isolated slab with 6 metal-atom layers built from bulk P21/c Hf0.5Zr0.5O2 in the (001) orientation, Hf and Zr in alternate planes, 2×1 cell, bare, doped with 2 Ga for Hf and 1 O vacancy per 53 Å² cell, dopants in the middle layers by one-shot HSE06 on r2SCAN+rVV10 orbitals and geometries (remark: not checked against measurements; the doped film is only metastable) → doping energy per Ga atom, β-Ga2O3 source and m-HfO2 sink 0.855 eV per Ga